1. Ag1 Co3 Cu2(11$\bar{2}$0) slab (P3m1), 3.8 Å thick: optB88-vdW net magnetization 0.89 μ_B/atom
2. As1 Au1 Sr1 (P$\bar{6}$m2): PET-OMat-S (machine-learned potential) formation enthalpy -0.92 eV/atom
3. Ag3 P1 Se4 (Pmn2$_{1}$): r2SCAN Voigt–Reuss–Hill shear modulus 12.66 GPa, E$_{VRH}$ 34.54 GPa, isotropic Poisson ratio (VRH) 0.365, polycrystalline P-wave velocity 3.223 km s⁻¹, transverse elastic wave velocity in the polycrystal 1.488 km s⁻¹, Debye temperature from elastic constants 172.2 K
4. Cs2 O4 U1 (I4/mmm): MACE-MPA-0 (machine-learned potential) formation enthalpy -2.79 eV/atom; vs experiment: formation enthalpy -1928 kJ/mol (298.15 K)